Y2PdZnO6 (space group R-3) by HSE06 -> theoretical band gap E_g 3.37 eV
CuNiSn (space group P-62m) by HSE06 -> theoretical band gap E_g 0.00 eV